First-principles data

When a Si atom (in ClH2Si; bonded to 2 H and Cl, and to O of the surface) of reacted SiH2Cl2 (split into ClH2Si (on O) and Cl (with no bond to the surface)) on AlN(0001) with its top Al layer fully capped by OH and H$_{2}$O in a 3:1 ratio (coverage 1.00 × 10¹⁴ cm⁻²) is calculated with HSE06 ΔSCF on r²SCAN+rVV10 geometries (remark: its lab check passed, but had no case like this; the slab has an unscreened polarization field; the surface is metastable, as it has a lower form; the slab's own field lowers the top's lines by roughly 0.55 eV against the substrate's; other products may be lower), the Si 2p3/2 binding energy (referenced to the vacuum level of the adsorbate-free surface, calibrated to one measured line) is 106.43 eV.